Computed values

We ran PBE on La$_{5}$Sb$_{3}$ (space group No. 193) and found that its average volume per atom is 33.0 Å3/atom.

When Mg4SSeTe2 (space group R3m) is calculated with MACE-MPA-0 (machine-learned potential), the formation enthalpy is -1.08 eV per atom.

When hexagonal close-packed Ni is calculated with r2SCAN, the N(E) within ~0.2 eV of E$_{F}$ is 1.493 states/eV per atom, the degree of spin polarisation around E$_{F}$ is -80.97 % and the largest atomic spin magnetic moment is 0.721 Bohr magnetons. Experiment gives Ni (fcc, Fm-3m) an ordered moment of 0.6 μB (for Ni, 0 K, neutron diffraction).

We ran PBE on an ultrathin sheet of Bi$_{2}$Te$_{3}$ (+0.75% equibiaxial in-plane strain) and found that its mean nearest-neighbour (NN) spacing is 3.125 Å, its height difference Δz between the highest and lowest atoms is 7.513 Å, its shortest center-to-vertex distance in the Bi coordination polyhedron is 3.085 Å and its longest Bi bond length in the first coordination shell is 3.286 Å.

We ran SevenNet-l3i5 (machine-learned potential) on Si$_{8}$Ti$_{3}$V (space group No. 21) and found that its formation enthalpy is -0.55 eV per atom.

We ran rigid-ion Morse (force field) on TiSi2O6 (space group C2) and found that its average volume per atom is 14.4 Å3/atom.

When K$_{2}$NbO$_{6}$Ta (space group No. 123) (at 5 gigapascals) is calculated with LDA, the theoretical direct gap E$_{g}$,dir is 1.954 eV.

When CoMn$_{2}$Ni$_{2}$ (space group No. 107) is calculated with PBEsol (remark: doubtful), the magnetic moment is 0.42 μB/atom.